1. PtS₂ (platinum sulfide), isolated sheet: DFT (r2SCAN) valence band maximum below the vacuum level 6.66 eV
2. Bi2Te3, sheet: rev-vdW-DF2 valence band maximum below the vacuum level 5.58 eV
3. Mo2S3Se, sheet: DFT-PBE (remark: doubtful) valence band maximum below the vacuum level 5.96 eV
4. PbO₂ (lead oxide), isolated sheet: optB88-vdW valence band maximum below the vacuum level 8.60 eV
5. Sb₂S₃, isolated sheet, isotropic in-plane strain of +0.5%: PBEsol+D3 valence band maximum below the vacuum level 5.95 eV
6. PtZrS₂Se₂, isolated sheet, uniaxial Δa/a0 = +3%, with a the shortest lattice vector: DFT-PBEsol (remark: doubtful) valence band maximum below the vacuum level 5.84 eV
7. MoWSe₄ (molybdenum tungsten selenide), isolated sheet: DFT-PBE valence band maximum below the vacuum level 5.06 eV
8. GeSb2S4, sheet, +2.4% uniaxial strain in its plane, at right angles to a shortest lattice vector, other dimensions held: r2SCAN+rVV10 (remark: doubtful) valence band maximum below the vacuum level 5.21 eV
9. BiSnSbTe₄, isolated sheet: DFT-PBEsol valence band maximum below the vacuum level 4.96 eV
10. SnSSe, isolated sheet, isotropic in-plane strain of -1%: HSE06@PBE (remark: doubtful) valence band maximum below the vacuum level 6.65 eV
11. As₄Se₃S₃, isolated sheet: DFT (r2SCAN) (remark: doubtful) valence band maximum below the vacuum level 5.88 eV
12. BP, isolated sheet: RPBE valence band maximum below the vacuum level 5.08 eV
13. In6TeSSe4, sheet: DFT (r2SCAN) (remark: doubtful) valence band maximum below the vacuum level 6.07 eV
14. SbAsSe₂Te, isolated sheet: hybrid DFT (HSE06) (remark: doubtful) valence band maximum below the vacuum level 5.03 eV
15. GeBiSbS4, sheet: DFT (LDA) (remark: doubtful) valence band maximum below the vacuum level 6.11 eV
16. SnBiInTe₄ (tin bismuth indium telluride), isolated sheet, isotropic in-plane strain of -0.75%: HSE06@PBE (remark: doubtful: the step to a band edge, which was taken from another method's bands, may not hold here) valence band maximum below the vacuum level 4.91 eV
17. W₂SeTe₃, isolated sheet: DFT-PBE (remark: doubtful) valence band maximum below the vacuum level 4.89 eV
18. ZrSSe, sheet: DFT-PBEsol (remark: doubtful) valence band maximum below the vacuum level 5.74 eV
19. CrPS₄, isolated sheet: DFT-PBE valence band maximum below the vacuum level 5.76 eV
20. H3OCl, sheet: rSCAN valence band maximum below the vacuum level 8.39 eV
21. InS (indium sulfide), isolated sheet: DFT (LDA) valence band maximum below the vacuum level 5.92 eV
22. Ga₄SeS₃, isolated sheet, uniaxially strained in-plane by +1.6%, normal to a shortest lattice vector: DFT-PBEsol (remark: doubtful) valence band maximum below the vacuum level 6.12 eV
23. ZnWO₄ (zinc tungsten oxide), isolated sheet: DFT-PBE valence band maximum below the vacuum level 7.60 eV
24. WMoTe₄ (tungsten molybdenum telluride), isolated sheet: hybrid DFT (HSE06) valence band maximum below the vacuum level 5.10 eV
25. SnO (tin oxide), isolated sheet, isotropic in-plane strain of +2%: DFT-PBEsol valence band maximum below the vacuum level 5.38 eV
26. MnSb2F12, sheet, +0.75% uniaxial strain in its plane, at right angles to a shortest lattice vector: DFT (r2SCAN) valence band maximum below the vacuum level 8.54 eV
27. In₂SbAsSe₃Te₃, isolated sheet: DFT (LDA) valence band maximum below the vacuum level 5.64 eV
28. WSe₂ (tungsten selenide), isolated sheet, in the unit cell of WS₂: HSE06@PBE valence band maximum below the vacuum level 5.14 eV
29. CaCdCl₄ (calcium cadmium chloride), isolated sheet, uniaxially strained in-plane by +3%, normal to a shortest lattice vector: DFT (r2SCAN) valence band maximum below the vacuum level 8.41 eV
30. HfSe₂ (hafnium selenide), isolated sheet: PW91 valence band maximum below the vacuum level 5.63 eV
31. Sb₄S₃SeTe₂, isolated sheet, uniaxial Δa/a0 = +4%, with a the shortest lattice vector: DFT-PBEsol (remark: doubtful) valence band maximum below the vacuum level 5.34 eV
32. CdSMoO₆, isolated sheet: DFT-PBEsol valence band maximum below the vacuum level 8.76 eV